{"compound": "(11-20) rhombohedral AlCSiTa surface", "space_group": "R3m", "system": "4.5-Å-thick slab", "method": "DFT-r2SCAN", "surface energy [J/m2]": 2.02}